First-principles data

| formula | symmetry | case | functional | cell volume per atom [Å^3/atom] |
|---|---|---|---|---|
| LaAgGa₂ | R3̄m, No. 166 | - | AM05 | 21.7 |
| ZrTaV₂Ge₂ | P4mm, No. 99 | - | DFT-PBEsol | 15.6 |
| RbO₂Cl | Cmcm, No. 63 | (001) plane strained biaxially by +0.5% | DFT-PBEsol | 20.1 |
| SnGe₂SiO₈ | Cmmm, No. 65 | - | DFT-r2SCAN | 9.6 |
| Ti3Zn2Si | P4/mmm | - | SOGGA | 14.4 |
| copper(III) fluoride | R3̄c, No. 167 | - | DFT-PBEsol | 12.0 |
| ScSbO₄ | Cmmm, No. 65 | uniaxial strain ε = +1.6% along [010] | DFT-r2SCAN | 12.1 |
| Ti₃Ir₂CuGa₂Al | Amm2, No. 38 | - | SevenNet-0 (machine-learned potential) | 14.9 |